First-principles data

We ran DFT (r2SCAN) on P on the N site in tetragonal LaRh2Si2N (I4/mmm) (1 in 5) and found that its energy of substitution is 2.08 eV.
When Nb substituting for W in TaWMo3 (I4mm) (1 in 5) is calculated with DFT (PBEsol), the energy of substitution is -0.28 eV.
When N on the S site in trigonal TaSnS2Se2 (P-3m1) (1 in 8) is calculated with OFR2 (remark: doubtful: it includes the strain energy of another functional's geometry), the energy of substitution is 2.08 eV.
We ran DFT (PBEsol) on As on the S site (site 1 of 2) in trigonal BaCu2SnS4 (copper barium tin sulfide) (P3121) (1 in 12) and found that its energy of substitution is 1.74 eV.
We ran MACE-MPA-0 (machine-learned potential) on Te on the Ti site in tetragonal TiS2 (titanium(IV) sulfide) (I41/amd) (1 in 8) and found that its energy of substitution is 3.87 eV.
We ran hybrid DFT (HSE06) on Si on the Ga site (site 2 of 2) in tetragonal Ag12Ga3Sn (P4/mmm) (1 in 6) and found that its energy of substitution is 0.96 eV.
We ran DFT (r2SCAN) on Sb substituting for Si in BaScSi (P4/nmm) (1 in 8) and found that its energy of substitution is -0.93 eV.
When La substituting for Ba in BaIrCu (C2/m) (1 in 12) is calculated with PET-OMat-S (machine-learned potential), the energy of substitution is -0.67 eV.
We ran PET-MAD-S 1.6 (machine-learned potential) on In on the Au site in monoclinic SrMgAu2Ge2 (C2/m) (1 in 8) and found that its energy of substitution is 0.54 eV.
When Sb on the As site in orthorhombic Pt5NiAs (Pmmm) (1 in 4) is calculated with DFT (PBEsol), the energy of substitution is 0.09 eV.
When Pt on the Pd site in cubic Ti6PdAu (Pm-3) (1 in 4) is calculated with DFT (PBEsol), the energy of substitution is -1.23 eV.
We ran PET-OMat-S (machine-learned potential) on Hf on the Sc site in tetragonal ScCu6Si2 (P4/mmm) (1 in 4) and found that its energy of substitution is 0.31 eV.
When In on the Hg site in orthorhombic Cd3HgTe4 (Amm2) (1 in 4) is calculated with DFT (r2SCAN) (remark: doubtful), the energy of substitution is -0.04 eV.
When Cd substituting for Mg (site 1 of 3) in SrMg6Ga2 (P4/mmm) (1 in 24) is calculated with r2SCAN+rVV10, the energy of substitution is -0.29 eV.
We ran hybrid DFT (HSE06) on Au substituting for Pd (next to 3 Ge and 9 Pd) in Pd25Ge9 (P-3) (1 in 25) (remark: doubtful: it includes the strain energy of another functional's geometry) and found that its energy of substitution is 0.78 eV.
We ran DFT (r2SCAN) on Sb on the Si site (site 2 of 2) in trigonal W2TiSi2C5 (P3m1) (1 in 8) and found that its energy of substitution is 2.69 eV.